Calculated properties

Task: estimate the LAK on r2SCAN geometries result for an O atom (bonded to 1 In, 1 Ga and 1 Zn; 3.97 Å from the defect) at an O vacancy (charge +2; the missing O was bonded to 1 In, 1 Ga and 1 Zn; nearest metals Zn at 1.7 Å, In at 2.1 Å, Ga at 2.9 Å, Zn at 3.2 Å and Zn at 3.5 Å) in amorphous InGaZnO4 (cooled at 270 K/ps) (remark: such values missed their lab check; a learned potential made the glass; includes a lasting rearrangement of the glass).
Answer: ¹⁷O C_Q 4.75 MHz